Computed values

perovskite-type SrTiO3 in which germanium replaces 1 of the titanium atoms in 8 formula units, R-3 symmetry, under stress-free conditions by r²SCAN+rVV10 (remark: not checked against measurements; its symmetry isn't settled) → normalized projection of the VBM onto O atoms 0.98, fractional contribution of titanium to the conduction band edge 0.95
rutile cell of 8 TiO2 formula units in which hafnium replaces 1 of the titanium atoms, (110) film, 0% epitaxial strain, C2/m structure by r²SCAN+rVV10 (remark: not checked against measurements; for one orientation of the dopants) → normalized projection of the VBM onto O atoms 0.98, fractional contribution of titanium to the conduction band edge 0.95